{"formula": "single tungsten adatom on ruthenium (0001) subjected to 1.5% in-plane biaxial compression", "xc": "r2SCAN+rVV10", "distance to the nearest Ru atom (at its lowest site) [Å]": 2.33, "height above the clean surface's outermost atom (at its lowest site) [Å]": 1.77, "Bader charge (at its lowest site) [e]": 0.51, "magnitude of its Hirshfeld spin moment (at its lowest site) [μB]": 0.00, "energy in the hcp hollow less that in the fcc hollow [eV]": -0.487}